Computed values

alpha-aluminum oxide, Co_i, charge +2, spin 3/2, about Ci symmetry, nucleus: Al with 6 O at 1.83 to 2.03 Å, 3.69 Å from the atom with the most spin, mean of 2 alike | DD-PBE0 on HSE06 geometries | quadrupole coupling eQVzz/h of ²⁷Al: 2.72 MHz | net spin on the atom (in its Voronoi cell): 0.003 electrons
rutile stannic oxide (space group P4_2/mnm, no. 136), Al_Sn–Al_Sn pair, charge 0, spin 1, about C1 symmetry, nucleus: Al with 6 O at 1.84 to 2.12 Å, part of the defect, 2.12 Å from the atom with the most spin | PBEsol on HSE06 geometries (remark: not a gapped ground state in this method; the sign means little, as η is near 1) | quadrupole coupling eQVzz/h of ²⁷Al: 3.48 MHz
w-aluminum nitride, Ca_Al–Y_Al pair, charge +1, spin 1, about Cs symmetry, nucleus: Al with 4 N at 1.85 to 1.95 Å, 1.95 Å from the atom with the most spin, mean of 2 alike | DD-PBE0 on HSE06 geometries | quadrupole coupling eQVzz/h of ²⁷Al: 9.64 MHz | net spin on the atom (in its Voronoi cell): -0.001 electrons
tetragonal STO (space group I4/mcm, no. 140), Al_Ti–F_O pair, charge +1, spin 1/2, on the O site with 4 Sr and 2 Ti at a mean 2.49 Å, about C1 symmetry, nucleus: Al with 5 O at 1.87 to 1.88 Å and 1 F at 2.00 Å, part of the defect, 1.87 Å from the atom with the most spin | DD-PBE0 on HSE06 geometries (remark: some of the distortion may be the host's own) | quadrupole coupling eQVzz/h of ²⁷Al: 7.09 MHz | net spin on the atom (in its Voronoi cell): -0.010 electrons
rock-salt magnesia, Al_Mg–V_Mg pair, charge 0, spin 1/2, about Cs symmetry, nucleus: Al with 6 O at 1.91 to 2.06 Å, part of the defect, 3.58 Å from the atom with the most spin | r²SCAN on HSE06 geometries (remark: HSE06, which gave the structure, may spread the hole too far; its structure isn't quite that of the measured centre) | quadrupole coupling eQVzz/h of ²⁷Al: -1.99 MHz | net spin on the atom (in its Voronoi cell): -0.001 electrons